| formula | system | method | remark | result |
|---|---|---|---|---|
| amorphous HfO2 with 6.7 OH per nm² | reaction [C2H2N3]* + HfCp(NMe2)3 → NMe2* + [C2H2N3]Hf(C5H5)(NMe2)2* (HfCp(NMe2)3 = (cyclopentadienyl)tris(dimethylamido)hafnium) at a full inhibitor layer of 1,2,4-triazole (bound by triazole + OH* → C2H2N3* + H2O; 4.2 per nm²), less one molecule per cell,, 1.19 nm² cell, gas at 10 Pa | transition-state theory on ωB97M-V//r2SCAN+rVV10 | not checked against measurements; an unconfirmed saddle; one patch of a glass that a learned potential made; with estimated vibrations | lg(k/s⁻¹) for the reaction starting from the adsorbed state, 250 °C -4.5 |
| bare TiN(100) | reaction Mo(cht)(CO)3 → Mo(cht)(CO)2* + CO* (Mo(cht)(CO)3 = tricarbonyl(cycloheptatriene)molybdenum) at a full inhibitor layer of pyridine (bound by pyridine → C5H4N* + ½ H2; 4.5 per nm²), 1.78 nm² cell, gas at 10 Pa | transition-state theory on r2SCAN+rVV10 | not checked against measurements; from a constrained structure, not a true saddle; its electronic state is in doubt; with estimated vibrations | log10(A / s⁻¹) for the reaction from the adsorbed state at 250 °C 10.8; lg(k/s⁻¹) for the reaction starting from the adsorbed state, 250 °C -52.3 |
| bare (111) face of platinum | reaction MoCl5 → MoCl4* + Cl* at a full inhibitor layer of butanethiol (bound by BuSH → C4H9S* + ½ H2; 5.4 per nm²), less one molecule per cell,, slab cell with a surface area of 1.67 nm² | r2SCAN+rVV10 | not checked against measurements; the inhibitors move aside, over an unknown barrier | ΔE_rxn (separated reactants → adsorbed products) -1.68 eV |
| methylated amorphous SiO2 (a model of SiOCH), with 2.8 Si-CH3 and 1.4 OH per nm² | bis(hexafluoroacetylacetonato)copper adsorbed, 2.90 nm² cell | r2SCAN+rVV10 | one patch of a glass that a learned potential made; the slab may have a lower form | change in surface dipole moment per simulation cell upon adsorption (positive when its positive end faces outward) -0.11 e Å; ZPE correction to E_ads 0.02 eV; ΔS_ads (harmonic, 250 °C, 1 bar) -212 J/(mol K) |